Computed values

- intermetallic In3Ga8 (Immm, No. 71): r²SCAN interband imaginary permittivity ε″ at 0.5 eV 122, interband imaginary permittivity ε″ at 0.75 eV 90, interband imaginary permittivity ε″ at 1 eV 65, interband imaginary permittivity ε″ at 1.25 eV 52, interband imaginary permittivity ε″ at 1.5 eV 44, interband imaginary permittivity ε″ at 2 eV 37
- sodium cobalt indium fluoride NaCo2InF8 (Cmmm, No. 65): r2SCAN+U largest sphere-integrated spin magnetic moment 2.64 μ_B
- As2CY6 (P21/c, No. 14): r²SCAN average net Bader charge per Y atom 1.13 e, average net Bader charge per C atom -2.42 e, average net Bader charge per As atom -2.19 e
- C28H20Fe2N4O20Sr (P-1): r2SCAN+rVV10 shifted to the HSE06 gap long-wavelength limit of the optical refractive index n_∞ 1.73, clamped-ion dielectric permittivity ε(∞) 3.00, refractive index at 589 nm 1.77, long-wavelength refractive-index anisotropy 0.190, double refraction for 589 nm light 0.203, V_d 27